First-principles data

clean NiSi(010) slab (Miller indices referred to the Pnma cell with b shortest), surface Ni atom (bonded to H and 4 Si, and to Si of the adsorbate; 0.2 Å above the adsorbate-free surface's top heavy atom) beside intact adsorbed SiH3(NMe2), adsorbed at a surface density of 0.89 × 10¹⁴ per cm²
functional: r2SCAN ΔSCF on r2SCAN+rVV10 geometries
remark: its lab check passed, but had no case like this; the thin slab distorts; the surface is metastable, as it has a lower form; its calibration, in a metal, may not carry over
Ni 2p3/2 core-level binding energy relative to EF (calibrated against one experimental peak): 853.76 eV